Computed values

a mean-field microkinetic model on r2SCAN+rVV10//rev-vdW-DF2 (worse than guessing on published processes) run on thermal ALD of Ni2Si on Ni-terminated δ-Ni2Si(100) (axes b < a < c) from NiCp(NO), then SiH3Cl, doses: 10 Pa for 2 s then 100 Pa for 10 s, with 5 s purges (remark: this model missed its lab check; the precursor already loosens a ligand as it lands; the model has no sink for the precursor's carbon, so any that stays limits growth; some by-products' volatility is assumed; saturation is unsure, as dense layers rebuild the surface; self-limited growth, off the film's composition, with solid SiC favoured) finished: net Ni deposition per ALD cycle at 300 °C = 5.2 atoms/nm², net Si deposition per ALD cycle at 300 °C = 10 atoms/nm²
a mean-field microkinetic model on rev-vdW-DF2 (worse than guessing on published processes) run on AB-type thermal ALD of NiSi on the Ni/Si-terminated (111) face of NiSi (A = CpNi(allyl), B = SiH4), doses: 10 Pa for 2 s then 100 Pa for 10 s, with 5 s purges (remark: this model missed its lab check; the model has no sink for the precursor's carbon, so any that stays limits growth; no growth of NiSi, with solid C favoured; that may be false, as this functional puts deposition too far uphill; not yet steady) finished: net Ni deposition per ALD cycle at 100 °C = 0.015 atoms/nm², net Si deposition per ALD cycle at 100 °C = 0.0085 atoms/nm², net Ni deposition per ALD cycle at 200 °C = 0.010 atoms/nm², net Si deposition per ALD cycle at 200 °C = 0.020 atoms/nm², net Ni deposition per ALD cycle at 300 °C = 0.0073 atoms/nm², net Si deposition per ALD cycle at 300 °C = 0.015 atoms/nm²
a mean-field microkinetic model on optB88-vdW//rev-vdW-DF2 (worse than guessing on published processes) run on thermal AB-cycle ALD of NiSi2 (A = Ni(CO)4, B = SiH3Cl) on Si-terminated NiSi2(111), doses: 10 Pa for 2 s then 100 Pa for 10 s, with 5 s purges (remark: this model missed its lab check; growth from the precursor alone may be false; the model has no sink for the precursor's carbon, so any that stays limits growth; some by-products' volatility is assumed; saturation is unsure, as dense layers rebuild the surface; unlimited, CVD-like growth from an endless supply of gas) finished: net Ni deposition per ALD cycle at 300 °C = 4.4 atoms/nm², net Si deposition per ALD cycle at 300 °C = 8.8 atoms/nm², net Ni deposition per ALD cycle at 400 °C = 5.8 atoms/nm², net Si deposition per ALD cycle at 400 °C = 12 atoms/nm²